1. AuTlS2 [P4/mbm], Ni substituting for Au, 1 in 8: PBEsol+DMFT long-time d-shell moment in the paramagnet (maximum over sites) 0.028 Bohr magnetons, largest unscreened (instantaneous) d-shell local moment 0.848 Bohr magnetons